Simulation summary

With r2SCAN+U, we obtain for CuInGaO4 (R3m) a mean atomic volume of 11.6 Å^3/atom.
Calculations on ordered Y2ZnGa0.5Al0.5 (R-3m) with r2SCAN yield a mean atomic volume of 22.9 Å^3/atom.
With r2SCAN, we obtain for HfZrS (P3m1) a mean atomic volume of 19.8 Å^3/atom.
With r2SCAN, we obtain for Ni4IrPt4 (I4/mmm) a mean atomic volume of 13.3 Å^3/atom.
Calculations on LaRhZn4 (F-43m) with r2SCAN yield a mean atomic volume of 16.8 Å^3/atom.
With r2SCAN+rVV10, we obtain for Cs(NH3)OH (P21/c) a mean atomic volume of 11.2 Å^3/atom.
With r2SCAN, we obtain for Sc6PtP2S3 (C2/m) a mean atomic volume of 18.6 Å^3/atom.
With r2SCAN+rVV10, we obtain for CsK2VBr8 (P2/m) a mean atomic volume of 31.0 Å^3/atom.
With r2SCAN, we obtain for LuIr3B2 (P6/mmm) a mean atomic volume of 13.2 Å^3/atom.
Calculations on ordered Cs3AuBr1.5Cl0.5 (C2/m) with r2SCAN+rVV10 yield a mean atomic volume of 45.6 Å^3/atom.
With r2SCAN, we obtain for BiInIrO6 (P-31c) a mean atomic volume of 13.4 Å^3/atom.
Calculations on SrAg4Ge2 (Cmmm) with r2SCAN yield a mean atomic volume of 20.4 Å^3/atom.